First-principles data

Task: estimate the DFT-HSE06 result for Ca$_2$WTiO$_6$ (No. 12).
Answer: cell volume per atom 12 Å³/atom

Task: estimate the DFT-PBEsol result for ZrNiZnSi2 (I-4m2).
Answer: density of states N(E) averaged over approximately E$_F$ ± 0.2 eV 0.262 states/eV per atom, VRH shear modulus G 73.37 GPa, Young's modulus (Voigt–Reuss–Hill average) 190.6 GPa, single-crystal elastic constant C11 242.1 GPa, single-crystal elastic constant C12 107.5 GPa and single-crystal elastic constant C13 116.2 GPa

Task: estimate the SCAN result for Sc$_3$BN$_4$ (No. 44).
Answer: directional harmonic mean hole mass ⟨1/m$_h$*⟩⁻¹ 0.759 mₑ

Task: estimate the PET-OMAD-S (machine-learned potential) result for Cu$_6$GeWSe$_8$ (No. 216).
Answer: VRH shear modulus G 18.95 GPa, Young's modulus (Voigt–Reuss–Hill average) 50.90 GPa, single-crystal elastic constant C11 70.44 GPa, single-crystal elastic constant C12 45.69 GPa, single-crystal elastic constant C44 25.23 GPa and ν$_H$ 0.343

Q: What does SevenNet-l3i5 (machine-learned potential) give for KGdRu2O6 (P4/mmm)?
A: The heat of formation is -1.6 eV per atom.

Task: estimate the DFT-PBEsol result for Cs$_6$BiSbS$_6$ (No. 160).
Answer: cell volume per atom 37 Å³/atom

Q: What does WC give for magnesium telluride (No. 136) (ε_[100] = +1%, uniaxial)?
A: The median optical excitation energy is 4.942 eV, the elastic strain energy is -0.154 meV/atom and the uniaxial stress σ (positive in tension) is 0.016 GPa.

Task: estimate the PET-OMat-S (machine-learned potential) result for Hf$_4$CuAu$_3$Ge$_8$ (No. 121).
Answer: VRH shear modulus G 48.37 GPa, Young's modulus (Voigt–Reuss–Hill average) 126.6 GPa, single-crystal elastic constant C11 193.1 GPa, single-crystal elastic constant C12 65.28 GPa, single-crystal elastic constant C13 79.71 GPa and single-crystal elastic constant C33 157.5 GPa

Q: What does DFT-PBEsol give for Sc$_4$AgNi$_2$Hg (No. 166)?
A: The bulk modulus is 104 GPa.

Q: What does MS-B86bl give for sodium hexafluorohafnate (No. 162)?
A: The heat of formation is -3.3 eV per atom.

Task: estimate the DFT (LDA) result for sodium hexafluoroscandate (No. 225).
Answer: heat of formation -3.3 eV per atom

Task: estimate the BEEF-vdW result for Fe$_3$Pd (No. 10).
Answer: density of states N(E) averaged over approximately E$_F$ ± 0.2 eV 0.775 states/eV per atom, mean magnitude of the group velocity on the Fermi surface 3.414 10⁵ m/s, spin polarization near the Fermi level -65.39 % and maximum local spin moment 2.775 Bohr magnetons

Q: What does MACE-MPA-0 (machine-learned potential) give for SnGe$_2$Si$_{13}$ (No. 111)?
A: The heat of formation is 0.0 eV per atom.

Task: estimate the PBEsol+DMFT result for CaRuPb$_2$O$_6$ (No. 146) (R3 atomic arrangement with 71% mixed pairs).
Answer: long-time d-shell moment in the paramagnet (maximum over sites) 1.820 Bohr magnetons and max. d-shell μ$_{inst}$ 2.325 Bohr magnetons

Q: What does PBEsol+DMFT give for W3Co3Pt2 (Pmm2)?
A: The long-time d-shell moment in the paramagnet (maximum over sites) is 0.887 Bohr magnetons, the max. d-shell μ$_{inst}$ is 1.656 Bohr magnetons and the mass enhancement m*/m is 1.991.

Task: estimate the DFT-r2SCAN result for Ca$_2$La$_2$CuAgO$_8$ (No. 38).
Answer: calculated density 5.861 g/cm3, mean nearest-neighbour distance 2.074 angstrom, lattice parameter a 5.512 angstrom, cell parameter along the b axis 5.521 angstrom, unit-cell edge length c 12.24 angstrom and mean first-shell distance ⟨R⟩ for the Ca site 2.607 angstrom